DFT results

Within harmonic transition-state theory on rev-vdW-DF2, the reaction N2H4* → 2 NH2* on Mo(110) precovered with 12.5 CO per nm² (1.12 nm² cell) (remark: this method missed its lab check on clean surfaces' barriers) is found to have a base-10 logarithm of the forward reaction rate constant in s⁻¹ at 200 °C of 0.6, a base-10 logarithm of the forward reaction rate constant in s⁻¹ at 300 °C of 2.8, a base-10 logarithm of the forward reaction rate constant in s⁻¹ at 400 °C of 4.4 and a log10 of the site-normalized backward rate constant in s⁻¹ at unit coverages, 300 °C of -10.7.
Within GGA-PBEsol, cubic Ru (ruthenium) (No. 225) (stretched along [221], otherwise unconstrained) is found to have a true tensile stress at 1% strain of 5.56 GPa and a true tensile stress at 2.5% strain of 13.2 GPa.
hydrogen interstitial defect in amorphous In-Ga-Zn oxide of metal composition In:Ga:Zn = 10:1:1 (simulation cell of 177 atoms, sample ID 6) was studied in DD-PBE0 + transition-state theory with r2SCAN prefactors (remark: a learned potential made the glass; the activation energy is too high, to judge by measurements), where its log10 of the defect diffusivity in cm²/s, charge +1, 100 °C equals -16.9, its log10 of the defect diffusivity in cm²/s, charge +1, 200 °C equals -13.6 and its log10 of the defect diffusivity in cm²/s, charge +1, 300 °C equals -11.5.
Within r2SCAN on HSE06 geometries, Si-site Ti neighboring the N interstitial in 4H-silicon carbide (polytype: 4H, site: Si (k), charge: +2, electron spin: 1/2, symmetry: ~Cs) is found to have a total spin-up minus spin-down population of the C atoms of 0.34 electrons, a total spin-up minus spin-down population of the N atoms of 0.49 electrons, a total spin-up minus spin-down population of the Si atoms of 0.17 electrons and a total spin-up minus spin-down population of the Ti atoms of 0.00 electrons.
Diffusion of interstitial Os in orthorhombic TiSi (titanium monosilicide) (No. 62) (b < c < a) was studied in optB86b-vdW on r2SCAN geometries (remark: not checked against measurements), where its migration barrier E_m (∥ [010]) equals 1.30 eV, its barrier to long-range 3D migration equals 1.56 eV and its solution energy at the highest saddle point, relative to bulk Os equals 5.51 eV.
Ti-site Sn in anatase titanium dioxide (M_tot = 1 μ_B at q = +1, M_tot = 0 μ_B at q = 0) was studied in r²SCAN (remark: one charge would lose its carrier to a band; the host also self-traps holes; from an extrapolated curve; such barriers missed their lab check, and real ones can be far lower), where its height of the crossing point above the initial-state minimum in the configuration coordinate diagram, hole capture at q = 0 equals 0.21 eV and its E_b (Marcus), hole capture, q = 0 equals 0.23 eV.
Within r²SCAN, Al substituting for Ge at the Lomer dislocation in cubic Ge (germanium) (No. 227) (Burgers vector 1/2⟨110⟩, line along ⟨110⟩, glide plane (001), core structure: 5/7 ring, one defect per 16.1 Å of line) (remark: the crystal between the cell's cores is strongly sheared) is found to have a d_NN(Al) at the dislocation core, q = -1 of 2.52 Å, a Löwdin Q(Al), core site, charge state -1 of 0.16 e, a lowest-energy site to core center distance (q = -1) of 2.9 Å and a Voronoi excess volume, before segregation, of its most favourable core site at charge -1 of 22.3 %.
a bilayer of GaSe-type GaInSe2 (Se-Ga-In-Se from the bottom) on SnSe2 in AbC BaaB stacking (site letters run upward, cations lowercase and anions uppercase, layers constrained to equal in-plane lattice constants) was studied in r2SCAN+rVV10 (remark: not checked against measurements), where its energy relative to AbC AccA stacking equals 4.69 meV per unit cell, its interlayer spacing d (between the facing atomic planes) equals 3.193 Å, its electrostatic potential jump from the vacuum below to the vacuum above equals -265.5 mV, its interlayer shear mode frequency in the rigid-layer approximation equals 13.6 cm^-1, its rigid-layer LBM frequency equals 24.0 cm^-1 and its net electron gain of the top layer from the bottom layer equals -0.62 ×10¹² cm⁻².
The S primary knock-on atom (PKA) in WS2 (tungsten disulfide) (2H, PKA with 3 W neighbours, 150 atoms, T = 0 K, r2SCAN+rVV10 lattice, direction [-1 0.04 0.96 0.42], 4° from the closest bond vector, passing 0.2 Å from the W atom 2.4 Å ahead, one run with E_PKA = 17.2 eV) was studied in RPBE on r2SCAN geometries (remark: not checked against measurements), where its stored defect energy after relaxation equals 6.43 eV.
Vacancy-mediated K diffusion in orthorhombic Ni2Si (dinickel silicide) (No. 62) (Ni sublattice, paired with V_Ni, lattice parameters b < a < c) was studied in r²SCAN (remark: this method missed its lab check; an upper bound), where its diffusion activation energy at constant vacancy concentration equals 1.02 eV.
the elementary step CO2* → CO* + O* on the O-precovered (17.0 per nm²) Si-terminated Mo3Si(110) surface (1.35 nm² surface supercell) was studied in harmonic transition-state theory on r2SCAN+rVV10//rev-vdW-DF2 (remark: the same calculation in rev-vdW-DF2 missed its lab check on clean surfaces' barriers; the layer has a lower arrangement that the search missed; the surface itself rearranges; counts from the reactant's rearranged layer; the top may be too high, as its layer is in a higher form than the reactant's; the search may have missed a lower arrangement of the layer; may include a further rebuilding of the surface), where its log10 γ (reaction probability per gas-phase collision with the surface, no blocking by the layer, 300 °C) equals -13.8.
Within rev-vdW-DF2, Sc(N(CH3)2)3 adsorbed on Al/Sc-terminated Al3Sc(111) precovered with 10.3 Sc per nm² (2.03 nm² surface supercell) (remark: this method missed its lab check on clean surfaces) is found to have an adsorption energy, with more negative values meaning stronger binding of -4.55 eV and an adsorption energy relative to that on the clean surface (positive = destabilized) of -1.79 eV.
oxygen vacancy near the Si4O5N2/Si(001) interface (0.6 angstroms inside the Si4O5N2 (amorphous) from interface 1) was studied in TASK (remark: one site in one model; shallow levels aren't counted), where its most stable charge state over the full Si bandgap equals 0.00 e.
AlF* on Rh(100) (1.16 nm² surface supercell) was studied in harmonic free energies on rev-vdW-DF2 (remark: not checked against measurements; rough, and ignores reactions; a lower bound, as no denser layer was counted), where its equilibrium adlayer density at 200 °C in 10 Pa AlF equals 13.8 per nm², its equilibrium adlayer density at 300 °C in 10 Pa AlF equals 13.8 per nm² and its equilibrium adlayer density at 400 °C in 10 Pa AlF equals 13.8 per nm².
O-site F neighboring Y-site Si in cubic yttrium oxide (charge -2, C1 symmetry, local vibrational mode: the 2nd highest of 2 found about its light atoms, mainly a stretch of O-Si) was studied in r²SCAN (remark: its lab check passed, but had no case like this; the structure may be metastable in r2SCAN; may lie within the host's longitudinal optical band), where its harmonic vibrational frequency shift on substituting ³⁰Si for the defect's ²⁸Si equals -2.8 cm^-1.
Within LAK on r2SCAN geometries, a Zn atom (bonded to 4 O at 1.96 to 2.05 Å) in amorphous In-Ga-Zn oxide (In:Ga:Zn = 2:1:2) (defect-free, quenched sample 7) (remark: such values missed their lab check; a learned potential made the glass) is found to have a C_Q(⁶⁷Zn) of -16.3 MHz.